Simulation summary

Calculations on trigonal Mo2Al intermetallic (P-3m1, #164) with LDA yield a calculated bandgap of 0.00 eV.